Calculated properties

| Formula | Symmetry | Theory | Remark | Mixing energy relative to CsCdCl3 and KCdCl3 in the Pm-3m structure [meV/atom] |
|---|---|---|---|---|
| cubic CsKCd2Cl6 | Fm-3m | PBE | doubtful: it includes the strain energy of another functional's geometry | 1.022 |